Calculated properties

At the r2SCAN+D3(BJ)-ATM level, Hf substituting for Sr in SrTa2O6 in Pnma (1 in 4) (remark: doubtful: the moment doesn't fit the electron count, so bands are partly filled on this k-mesh) shows a net spin moment of the cell of 0.667 μB and a largest spin moment on one atom of 0.118 μB.
According to DFT (LDA), S-site As (AsS) in Mg3S2Se in Immm (1 of 18 replaced) has a net spin moment of the cell of 1 μB and a largest spin moment on one atom of 0.453 μB.
At the DFT-r2SCAN level, Tl-site Cd (CdTl) in CsTlCl2 in R3m (with 14.3% cadmium) shows a net spin moment of the cell of 1 μB and a largest spin moment on one atom of 0.388 μB.
At the DFT (LDA) level, a neutral Sn-on-Se antisite defect (SnSe) (7-fold site) in Cs2SrSn2Se4 in C2/m (periodic cell with 27 atoms) shows a net spin moment of the cell of 1.928 μB and a largest spin moment on one atom of 0.376 μB.